Calculated properties

Task: estimate the HSE06 with spin-orbit coupling result for Li3Ir [Fm-3m, #225].
Answer: HSE06+SOC band gap 0.15 eV

Task: estimate the HSE06 with spin-orbit coupling result for Y2PtC [P63/mmc, #194].
Answer: HSE06+SOC band gap 0.37 eV, signed inversion gap at the HSE06 level (positive if normal, negative if inverted) 0.37 eV and topological energy gap from the HSE06 hybrid functional 0.00 eV

Task: estimate the HSE06 with spin-orbit coupling result for AuTl2As [Cmcm, #63].
Answer: HSE06+SOC band gap 0.00 eV, signed inversion gap at the HSE06 level (positive if normal, negative if inverted) -0.66 eV and topological energy gap from the HSE06 hybrid functional 0.00 eV

Q: What does HSE06 with spin-orbit coupling give for Os2VGa [Fm-3m, #225]?
A: The HSE06+SOC band gap is 0.00 eV and the signed inversion gap at the HSE06 level (positive if normal, negative if inverted) is 0.28 eV.

Task: estimate the HSE06 with spin-orbit coupling result for NaLi2Ir [Fm-3m, #225].
Answer: HSE06+SOC band gap 0.09 eV and signed inversion gap at the HSE06 level (positive if normal, negative if inverted) -1.73 eV

Q: What does HSE06 with spin-orbit coupling give for SrPb2As2 [R-3m, #166]?
A: The HSE06+SOC band gap is 0.19 eV and the signed inversion gap at the HSE06 level (positive if normal, negative if inverted) is -0.29 eV.

Task: estimate the HSE06 with spin-orbit coupling result for Bi2In2Te3Se2 [R-3m, #166].
Answer: HSE06+SOC band gap 0.02 eV and signed inversion gap at the HSE06 level (positive if normal, negative if inverted) -0.02 eV

Q: What does HSE06 with spin-orbit coupling give for CaLa2ThAs4 [P4/mmm, #123]?
A: The HSE06+SOC band gap is 0.00 eV and the topological energy gap from the HSE06 hybrid functional is 0.00 eV.

Q: What does HSE06 with spin-orbit coupling give for Ta2PdS6 [C2/m, #12]?
A: The HSE06+SOC band gap is 0.21 eV, the signed inversion gap at the HSE06 level (positive if normal, negative if inverted) is 0.75 eV and the topological energy gap from the HSE06 hybrid functional is 0.00 eV.

Task: estimate the HSE06 with spin-orbit coupling result for LaBiI2F [P-3m1, #164].
Answer: HSE06+SOC band gap 0.47 eV and topological energy gap from the HSE06 hybrid functional 0.47 eV

Task: estimate the HSE06 with spin-orbit coupling result for Heusler alloy Ru2TiGe.
Answer: HSE06+SOC band gap 0.68 eV and signed inversion gap at the HSE06 level (positive if normal, negative if inverted) 0.91 eV

Q: What does HSE06 with spin-orbit coupling give for Bi2HgSnF5 [P-1, #2]?
A: The HSE06+SOC band gap is 0.00 eV and the topological energy gap from the HSE06 hybrid functional is 0.00 eV.